First-principles data

1. ordered Ge0.5Sn1.5SiN4 in Pm: DFT (r2SCAN) (remark: doubtful: it includes the strain energy of another functional's geometry) heat of formation -0.3 eV atom⁻¹
2. Ni3Co3Mn2 in P-4m2: DFT (r2SCAN) (remark: doubtful: it includes the strain energy of another functional's geometry) heat of formation -0.1 eV atom⁻¹
3. rhombohedral LaAlO3 in R-3c: r2SCAN+D4 heat of formation -3.7 eV atom⁻¹ [experimental value: formation enthalpy = -1801.6 kJ/mol (perovskite, 298 K)]
4. ordered Mg0.5Zn0.5HfO3 in R3: DFT (r2SCAN) heat of formation -3.2 eV atom⁻¹